DFT results

| crystal | space group | theory | remark | result | expt. |
|---|---|---|---|---|---|
| rhombohedral Y2MgZn16 | R3m | r²SCAN | metallic, and in good metals electrons carry most of the heat | Pugh's ratio B/G 1.52; v_l 4.96 km s⁻¹; S-wave velocity V_S 2.94 km s⁻¹; Debye sound velocity v_D 3.25 km s⁻¹; Debye temp. 387 K; glass limit of κ_lat 0.96 W m⁻¹ K⁻¹ | - |
| Ca2Au6Zn3 | R-3c | r²SCAN | - | ρ × λ (worst axis) 19.5 ×10⁻¹⁶ Ω m² | - |
| AgHgUBr6 | P-31c | r2SCAN+rVV10 | - | average partial charge on silver by Bader partitioning 0.53 e; average partial charge on mercury by Bader partitioning 0.71 e; average partial charge on uranium by Bader partitioning 2.08 e; average partial charge on bromine by Bader partitioning -0.55 e | - |
| hexagonal GdHS | P-6m2 | r²SCAN | - | nearest-neighbour bond length d(Gd–H) 2.19 Å; nearest-neighbour bond length d(Gd–S) 2.89 Å | - |
| rhombohedral K2SrBe2Cl8 | R-3m | r²SCAN | - | energy offset between the first and second valence bands 0.00 eV | - |
| triclinic C13H9CdN5S5 | P-1 | r2SCAN+rVV10 | - | average partial charge on cadmium by Bader partitioning 1.24 e; average partial charge on carbon by Bader partitioning 0.27 e; average partial charge on nitrogen by Bader partitioning -1.38 e; average partial charge on hydrogen by Bader partitioning 0.16 e; average partial charge on sulfur by Bader partitioning 0.13 e | - |
| cubic Cs2NaEuBr6 | Fm-3m | r2SCAN+rVV10 | - | maximum spin moment within an atomic sphere 6.23 μ_B | - |
| monoclinic YCd4O(BO3)3 | Cm | r²SCAN | - | electron DOS effective mass 0.40 m₀; effective density of states in the conduction band at 300 K 6.4e+18 cm⁻³; E_CB2 − E_CB1 2.21 eV; effective mass of a hole (m*_h) 3.0 m₀; valence band DOS mass 3.8 m₀; effective density of states in the valence band at 300 K 1.8e+20 cm⁻³ | - |
| La2InSn | Imma | r²SCAN | - | N(E_F) 0.59 per eV per atom | - |
| tetragonal CaMg6NiO8 | P4/mmm | r2SCAN+U | - | net magnetization 0.0 μB/atom | - |
| monoclinic SrPtSn2 | P21/m | r²SCAN | - | K_0 69 GPa | - |
| trigonal HfV3Ga2N2 | P3m1 | r²SCAN | - | ρ × λ (worst axis) 57.3 ×10⁻¹⁶ Ω m² | - |
| MgScO(BO3) | Pmc21 | HSE06 | - | computed energy gap 5.3 eV | - |
| K2LiMnBr5 | Cmc21 | r2SCAN+U+rVV10 | - | net magnetization 0.0 μB/atom | - |
| antifluorite Rh2P | - | r²SCAN | - | K_0 247 GPa | - |
| monoclinic C10H12MnN6O2Se2 | P21/c | r2SCAN+rVV10 | - | mean atomic volume 12 Å3/atom | - |
| Cu3Au-type Ni3Pt | - | r²SCAN | - | net magnetization 0.7 μB/atom | saturation moment per atom = 0.415 μB (Cu3Au type, 0 K, ordered state) |
| Fe5Ni2Pt | I4/mmm | r²SCAN | - | computed energy gap 0.0 eV | - |
| tetragonal MnCoAl2 | P4/mmm | r²SCAN | - | V_zz(Mn) 3.96 ×10²¹ V/m²; Mn quadrupolar asymmetry parameter η_Q 0.00; absolute value of the nuclear quadrupole coupling constant of manganese 31.6 MHz; maximum manganese nuclear quadrupole resonance (NQR) frequency 9.48 MHz; V_zz(Co) 1.15 ×10²¹ V/m²; Co quadrupolar asymmetry parameter η_Q 0.00 | - |
| orthorhombic CsOH·2H2O | Pca21 | r²SCAN | - | E_hull 0.0 meV/atom; cohesive energy (E_coh) 3.55 eV/atom; crystal density 3.07 g/cm3 | - |
| rhombohedral InGe6Se8 | R-3 | r2SCAN+rVV10 | - | plasma frequency ω_p 1.36 eV; rms Fermi velocity ⟨v_F²⟩^(1/2) 2.23 ×10⁵ m/s; bulk resistivity × electron mean free path 62.2 ×10⁻¹⁶ Ω m²; smallest principal plasma frequency 1.09 eV; ω_p,max 1.79 eV; ρλ product along the best axis 39.1 ×10⁻¹⁶ Ω m² | - |
| trigonal NaNpSnBr6 | P-31c | r2SCAN+U | - | net magnetization 0.4 μB/atom | - |
| monoclinic Sc4GaSe2S | P2/m | r²SCAN | - | N(E_F) 0.41 per eV per atom | - |
| cubic Na6TlBr8 | Fm-3m | r2SCAN+rVV10 | - | nearest-neighbour bond length d(Na–Br) 2.95 Å; nearest-neighbour bond length d(Tl–Br) 2.98 Å | - |